Simulation summary

Calculations on vanadium occupying one W lattice site in 2H-WS2 (free-standing monolayer, εxx = εyy = +4%) with DFT-HSE06 (remark: depends on the cell's size; the carrier is lower when delocalised; such values missed their lab check) yield an ε(0/1+) − Ev of -0.39 eV, an Ec − ε(0/1+) of 1.77 eV and a CTL (+1/0) w.r.t. vacuum of -6.27 eV.